orthorhombic WMo2Al (Ama2) | r²SCAN | bulk modulus B: 246 GPa
tetragonal CrCoRh4Ga2 (P4/mmm) | r²SCAN | bulk modulus B: 215 GPa
monoclinic Ba3ScAs3 (P21/c) | r2SCAN+rVV10 | bulk modulus B: 35 GPa
orthorhombic Y2PdGe (Amm2) | r²SCAN | bulk modulus B: 86 GPa
Zr2Nb3Fe (R-3m) | r²SCAN | bulk modulus B: 142 GPa
GaSn2Bi (P4/mmm) | r2SCAN+rVV10 | bulk modulus B: 52 GPa
tetragonal Ba2MgPd4Ge3 (P-4m2) | r²SCAN | bulk modulus B: 75 GPa
NaMgF3 (Pm-3m) | r²SCAN | bulk modulus B: 79 GPa; vs lab value: NaMgF3 (orthorhombic perovskite, Pnma): bulk modulus = 75.7 GPa (single crystal, 298 K, adiabatic)